Al1 B2 N2 P1 (space group I-4m2), +1.5% [110] uniaxial strain | r²SCAN | mean transverse strain -0.358 %
Pt1 Se2 Te2 Zr1 (space group P3m1), +0.75% [11-20] uniaxial strain | r2SCAN+D3(BJ) | mean transverse strain -0.220 %
Al1 O4 Sc1 Zn1 (space group R3m), -2.4% [0001] uniaxial strain | r²SCAN | mean transverse strain 0.787 %
Ca1 O4 W1 (space group I4<sub>1</sub>/a), +2% [001] uniaxial strain | r²SCAN | mean transverse strain -0.419 %